Simulation summary

compound; space group; system; theory; remark; result
OsSi; Pm-3m; interstitial C next to a vacancy of Os; RPBE; not checked against measurements; "relative formation energy of C (most stable site = 0) under extreme Os-rich conditions, at which a native defect forms at no energy cost 2.03 eV; relative formation energy of C (most stable site = 0) under extreme Si-rich conditions, at which a native defect forms at no energy cost 0.00 eV; relative formation energy of C (most stable site = 0) at chemical potentials midway between the two limits 0.15 eV"
Al3Ta; I4/mmm; interstitial C next to a vacancy of Al, vacancy on the 4d Al site, D022 structure; r²SCAN; not checked against measurements; "relative formation energy of C (most stable site = 0) under extreme Al-rich conditions, at which a native defect forms at no energy cost 1.59 eV; relative formation energy of C (most stable site = 0) under extreme Ta-rich conditions, at which a native defect forms at no energy cost 0.77 eV; relative formation energy of C (most stable site = 0) at chemical potentials midway between the two limits 1.18 eV"
calcium disilicide; R3̄m, no. 166; rearranged configuration of C initially on the Ca site; r²SCAN; "not checked against measurements; a host atom left its site as it relaxed"; "relative formation energy of C (most stable site = 0) under extreme Ca-rich conditions, at which a native defect forms at no energy cost 4.37 eV; relative formation energy of C (most stable site = 0) under extreme Si-rich conditions, at which a native defect forms at no energy cost 0.16 eV; relative formation energy of C (most stable site = 0) at chemical potentials midway between the two limits 2.27 eV"